Simulation summary

According to r²SCAN, NiPtZnIn (F-43m) has a N_3d(EF) of Ni in states/(eV·Ni atom) of 0.78, a N_5d(EF) of Pt in states/(eV·Pt atom) of 0.30, a N_3d(EF) of Zn in states/(eV·Zn atom) of 0.009, a N_5s(EF) of In in states/(eV·In atom) of 0.064 and a N_5p(EF) of In in states/(eV·In atom) of 0.39.

At the r2SCAN+rVV10 level, Ba2Pd4Bi3Sb (P-4m2) shows a hyperbolic window width of 0.00 eV and a mean imaginary part of the interband dielectric function from 800 to 2500 nm of 31.

At the r2SCAN+rVV10 shifted to the HSE06 gap level, NaNdSe2 (R-3m) shows a refractive index perpendicular to the c axis at 589 nm of 2.62 and an index of refraction for c-polarized light (589 nm) of 2.44.

According to r²SCAN, TiMnPt2 (Pmmm) has a Ti-projected spin moment magnitude from a calculation with spin-orbit coupling of 0.33 Bohr magnetons and a Mn-projected spin moment magnitude from a calculation with spin-orbit coupling of 3.93 Bohr magnetons.

At the r²SCAN level, K3VO3S (P2_1/m) shows a bulk-to-shear modulus ratio of 1.60, a vl of 4.25 km/s, a sound velocity vT (shear mode) of 2.48 km/s, an average sound velocity of 2.75 km/s, a Debye temperature TD of 299 K and a minimum lattice thermal conductivity κ_min of 0.68 W m-1 K-1.

According to r²SCAN, La2Pt4ZnGa3 (P-4m2) has a reflectance (λ = 450 nm) of 41 %, a reflectance (λ = 550 nm) of 49 %, a reflectance (λ = 633 nm) of 57 % and a reflectance (λ = 650 nm) of 57 %.

At the r2SCAN+rVV10 shifted to the HSE06 gap level, Ba3PtS2 (Immm) shows a refractive index n (λ → ∞) of 2.52, an optical permittivity ε_opt of 6.35, a n(589 nm) of 2.85, a birefringence in the long-wavelength limit of 0.063, a Δn(589 nm) of 0.147 and a direct-transition absorption onset at α = 1 × 10⁴ cm⁻¹ of 2.58 eV.

According to r²SCAN, BaCuMnSe3 (Cmcm) has a number of 5p electrons per barium atom in filled states of 6.0, an occupied Ba 5p band centre relative to EF of -13.09 eV, a number of 3d electrons per copper atom in filled states of 9.7, an occupied Cu 3d band centre relative to EF of -2.23 eV, a number of 3d electrons per manganese atom in filled states of 5.3 and an occupied Mn 3d band centre relative to EF of -3.36 eV.

At the r2SCAN+rVV10 level, Se2F (P1) shows an E_f of -0.67 eV per atom.

According to r2SCAN+U, Fe3B7O13F boracite has an electron DOS mass mde of 22 mₑ, a conduction band effective density of states Nc at 300 K of 2.7e+21 cm⁻³, a separation between the lowest conduction band and the next one of the same spin of 0.03 eV, an effective hole mass for density of states calculations of 24 mₑ, a 300 K effective density of valence-band states NV of 2.9e+21 cm⁻³ and a ΔE to next VB (same spin) of 0.00 eV.

According to r2SCAN+rVV10, C14H14N2O (P-1) has an energy offset between the first and second valence bands of 0.51 eV.

According to r²SCAN, CaBiO2F (P2_1/m) has a C44 of 39.9 GPa, a C55 of 15.6 GPa, a C66 of 37.5 GPa, a C15 of -3.1 GPa, a C25 of -17.7 GPa and a C35 of -23.6 GPa.

At the r2SCAN+rVV10 level, RbCe2S6 (Immm) shows a spin polarization P of the electric current of 100 %.

At the r²SCAN level, Cd2SnSiP4 (I-4) shows an electron effective mass m* of 0.17 mₑ.

At the r²SCAN level, Sr2PdAg3Sn4 (P-4m2) shows a L* value of 78, an a* coordinate in CIELAB color space of 10, a yellowness (b*) of 18 and a chroma C* of 20.

At the r²SCAN level, MnIr5 (Amm2) shows a ρ × λ (worst axis) of 13.7 ×10⁻¹⁶ Ω m².

According to r²SCAN, Mg5TiO4(BO3)2 (Pmc2_1) has a convex hull distance ΔE_hull of 57 meV per atom, a cohesive energy of 5.94 eV per atom and a crystallographic density Dx of 3.38 g/cm³.

According to r²SCAN, SrCaGe2N4 (I-4) has a G of 61.7 GPa, a Young modulus of 159 GPa, a transverse contraction ratio of 0.29, a crystallographic density Dx of 4.97 g/cm³, a B of 112 GPa and an AU of 1.6.

At the r²SCAN level, Pd2PtCu4 (Immm) shows a σ_abs/V for a small spherical nanoparticle in water at λ = 400–700 nm of 19 μm²/μm³ and a σ_abs/V for a small spherical nanoparticle in water at λ = 700–1350 nm of 4.6 μm²/μm³.

At the r²SCAN level, Sc2ZrNiCu2Ga3 (Amm2) shows an imaginary part of the dielectric constant due to interband transitions at 0.5 eV of 37, an imaginary part of the dielectric constant due to interband transitions at 0.75 eV of 31, an imaginary part of the dielectric constant due to interband transitions at 1 eV of 22, an imaginary part of the dielectric constant due to interband transitions at 1.25 eV of 25, an imaginary part of the dielectric constant due to interband transitions at 1.5 eV of 29 and an imaginary part of the dielectric constant due to interband transitions at 2 eV of 24.

According to r2SCAN+rVV10 shifted to the HSE06 gap, C3H9Cl2CuNO2 (P2_1/c) has a 589 nm refractive index along an indicatrix axis inclined at 47° to a of 1.57, a n (λ = 589 nm, E at 38° to c) of 1.71 and a refractive index along the b axis at 589 nm of 1.71.

According to r2SCAN+rVV10, chlorine monofluoride (P2_1/c) has an atomic volume of 17.7 Å3/atom.

At the HSE06 level, BiGeTe3 (P-31m) shows a calculated bandgap of 0.75 eV.

According to r2SCAN+rVV10, Cs4BiH (C2/c) has a calculated smallest direct band-gap energy Eg,dir of 1.05 eV and a calculated band gap with SOC of 0.65 eV.